GGA-PBEsol run on cubic BaPbLaPO6 (F-43m) finished: density = 7.529 g/cm³, mean distance to the nearest neighbour = 2.026 Å, lattice constant a = 8.136 Å, mean distance from Ba to its 12 nearest neighbours = 2.892 Å, mean distance from Pb to its 12 nearest neighbours = 2.892 Å